## cubic In2O3, vanadium on the indium site, charge 0, spin 1, on the In site with 6 O at a mean 2.19 Å, about C2 symmetry, nucleus: In with 6 O at 2.14 to 2.23 Å, 3.33 Å from the atom with the most spin, mean of 2 alike
PBEsol on HSE06 geometries results
remark: the sign means little, as η is near 1
quadrupole coupling eQVzz/h of ¹¹⁵In: 94.8 MHz